Simulation summary

D03 Mg3Y | DFT-r2SCAN | bulk modulus: 43 GPa
tetragonal InAg2Y3 (space group P4/mmm) | DFT-r2SCAN | bulk modulus: 69 GPa
hexagonal Au2PdMg3Sc3 (space group P-62m) | DFT-r2SCAN | bulk modulus: 86 GPa
tetragonal Rh4MnY2P3 (space group P-4m2) | DFT-r2SCAN | bulk modulus: 168 GPa
monoclinic W2CoCl10 (space group Cc) | r²SCAN+U+rVV10 | bulk modulus: 17 GPa
tetragonal InAuBaGe2 (space group I4mm) | DFT-r2SCAN | bulk modulus: 63 GPa
orthorhombic Ir5V3 (space group Cmmm) | DFT-r2SCAN | bulk modulus: 311 GPa
orthorhombic KSrB3H12 (space group Pna21) | DFT-r2SCAN | bulk modulus: 14 GPa
monoclinic MoV2F8 (space group C2/m) | r²SCAN+U | bulk modulus: 81 GPa
orthorhombic Mn2VB4 (space group Immm) | DFT-r2SCAN | bulk modulus: 256 GPa
tetragonal Ti3Sr4O10 (space group I4/mmm) | DFT-r2SCAN | bulk modulus: 162 GPa
tetragonal AlInN2 (space group I-42d) | DFT-r2SCAN | bulk modulus: 173 GPa
triclinic C9H10O4 (space group P-1) | r²SCAN+rVV10 | bulk modulus: 16 GPa
orthorhombic Ag2S (space group Cmcm) | DFT-r2SCAN | bulk modulus: 35 GPa
hexagonal BiAu (space group P63/mmc) | r²SCAN+rVV10 | bulk modulus: 91 GPa
hexagonal Zn3IrSc3Ge2 (space group P-62m) | DFT-r2SCAN | bulk modulus: 108 GPa
hexagonal Zn3Rh2NiMg3 (space group P-62m) | DFT-r2SCAN | bulk modulus: 106 GPa
tetragonal Sn2PdY (space group P4/nmm) | DFT-r2SCAN | bulk modulus: 87 GPa
orthorhombic CdPt3 (space group Cmmm) | DFT-r2SCAN | bulk modulus: 215 GPa
orthorhombic TaSr2KO5 (space group Immm) | DFT-r2SCAN | bulk modulus: 106 GPa
monoclinic AuAg4Pt (space group C2/m) | DFT-r2SCAN | bulk modulus: 133 GPa
CaAg2AlF8 (space group P2/m) | DFT-r2SCAN | bulk modulus: 33 GPa
monoclinic AgY6Te5 (space group C2/m) | r²SCAN+rVV10 | bulk modulus: 60 GPa
orthorhombic Ga4IrRu3 (space group Pmmm) | DFT-r2SCAN | bulk modulus: 231 GPa